Simulation summary

a Si vacancy with added 3 H near the interface of Si4O5N2 on Si(001), 3.4 Å into the Si from interface 1 / r2SCAN (remark: one site in one model; one charge is only metastable; the same calculation in HSE06 missed its lab check) / transition level above valence band of Si (+1/0) -0.09 eV
interstitial H near the interface of HfO2/SiO2 on Si(001) (model 2), 0.6 Å into the Si from interface 4, the lower (001) face of Si against SiO2, bonded to 1 O at charge +1, bonded to 1 Hf + 1 Si at charge -1 / TASK (remark: one site in one model; its depth differs with its charge; the same calculation in HSE06 missed its lab check) / transition level above valence band of Si (+1/-1) 0.58 eV
interstitial Si near the interface of SiO2 on Si(001) (model 3), z = 1.0 Å into a-SiO2 (z = 0 at interface 1), nearest bonded atoms 3 O at q = +2, 1 H and 3 Si at q = 0 / HSE06 (remark: one site in one model; one charge is only metastable; includes a wider rearrangement of the stack; the defect moves or rebonds away from this site; this method missed its lab check) / transition level above valence band of Si (+2/0) -0.72 eV / transition level below conduction band of Si (+2/0) 1.84 eV / transition level above valence band of amorphous SiO2 (+2/0) 2.77 eV / transition level below conduction band of amorphous SiO2 (+2/0) 4.70 eV / transition level above valence band of Si (+1/0) -1.26 eV / transition level below conduction band of Si (+1/0) 2.38 eV
near-interface P–H complex (P on the Si site) in HfO2/Si(001), 0.4 Å below the upper HfO2/Si(001) interface (interface 1), in the Si / TASK (remark: one site in one model; one charge is only metastable; the passivant doesn't stay bonded at the defect; includes a wider rearrangement of the stack; the same calculation in HSE06 missed its lab check) / transition level above valence band of Si (+2/0) -0.17 eV / transition level above valence band of Si (+1/0) -1.33 eV / transition level above valence band of Si (0/-1) 2.41 eV / transition level above valence band of Si (-1/-2) -1.48 eV
Si vacancy decorated with 3 H atoms near the interface of Si3N4 on Si(001), in the silicon, 1.2 Å away from interface 1 / r2SCAN (remark: one site in one model; the same calculation in HSE06 missed its lab check) / transition level above valence band of Si (0/-1) 0.58 eV
a Si vacancy near the interface of Si2N2O on Si(001), 3.5 Å into the Si from interface 1, at a site bonded to 4 Si / HSE06 (remark: one site in one model; one charge is only metastable; this method missed its lab check) / transition level above valence band of Si (-2/-3) 1.53 eV / transition level below conduction band of Si (-2/-3) -0.40 eV / transition level above valence band of amorphous Si2N2O (-2/-3) 3.02 eV / transition level below conduction band of amorphous Si2N2O (-2/-3) 1.99 eV
interstitial H near the interface of Al2O3 on Si(001), 0.2 Å into the amorphous Al2O3 from interface 1, the upper (001) face of Si against Al2O3, bonded to 1 O at charge +1, bonded to 1 Si at charge -1 / TASK (remark: one site in one model; a metastable level in HSE06; includes a wider rearrangement of the stack; its rebonding leaves an atom further out short of a bond; not converged with the cell's size; its depth differs with its charge; the same calculation in HSE06 missed its lab check) / transition level above valence band of Si (+1/0) 0.46 eV
V_O near the interfaces of a Hf0.5Zr0.5O2/SiO2 bilayer on Si(001), in a-Hf0.5Zr0.5O2, 1.7 Å from interface 2, the first SiO2–Hf0.5Zr0.5O2 interface, 3-fold Hf-coordinated site / HISS (remark: one site in one model; not converged with the cell's size; a lower structure may be missing; the same calculation in HSE06 missed its lab check) / transition level above valence band of Si (+2/0) 0.86 eV
Si vacancy near the interface of a ZrO2/SiO2 stack on Si(001), at a depth of 1.7 Å in the Si from interface 1, between its upper (001) surface and SiO2, site bound to 4 Si / HSE06 (remark: one site in one model; a nearby site is lower; a lower state of another sort isn't counted; the defect moves or rebonds away from this site; includes a wider rearrangement of the stack; this method missed its lab check) / transition level above valence band of Si (+1/0) 0.37 eV / transition level below conduction band of Si (+1/0) 0.75 eV / transition level above valence band of amorphous SiO2 (+1/0) 4.34 eV / transition level below conduction band of amorphous SiO2 (+1/0) 3.13 eV / transition level above valence band of amorphous ZrO2 (+1/0) 3.47 eV / transition level below conduction band of amorphous ZrO2 (+1/0) 1.60 eV